{"compound": "α-cristobalite SiO2(101) with 4.9 Cl per nm² and adsorbed HF", "system": "intact molecule, surface coverage 0.61 nm^-2", "method": "RPA+rSE@PBEsol//r2SCAN+rVV10", "remark": "not checked against measurements", "adsorption energy E_ads (negative = exothermic) [eV]": -0.25}
{"compound": "acetone adsorbed on bare α-Al2O3(0001)", "system": "coverage 0.73 per nm², intact", "method": "HSE06-D3//r2SCAN+rVV10", "adsorption energy E_ads (negative = exothermic) [eV]": -1.77}
{"compound": "SiH(NMe2)3 adsorbed on hydroxylated monoclinic HfO2(-111), with 2.3 terminal OH, 2.3 bridging OH and 2.3 H2O per nm²", "system": "intact molecule, surface coverage 0.76 nm^-2", "method": "RPBE-D3//r2SCAN+rVV10", "remark": "not checked against measurements", "adsorption energy E_ads (negative = exothermic) [eV]": -0.87}
{"compound": "InMe3 adsorbed on Si(111), with one H on each top Si atom", "system": "intact molecule, surface coverage 0.87 nm^-2", "method": "RPA@PBEsol//r2SCAN+rVV10", "remark": "not checked against measurements", "adsorption energy E_ads (negative = exothermic) [eV]": -0.31}
{"compound": "(CH3)3CNH2 on the (110) surface of molybdenum precovered with 3.6 PF3 species per nm²", "system": "lateral cell area: 1.12 nm²", "method": "rev-vdW-DF2", "remark": "this method missed its lab check on clean surfaces", "E_ads (negative if bound) [eV]": -1.72, "weakening of adsorption relative to the clean surface (positive if weaker) [eV]": -0.38}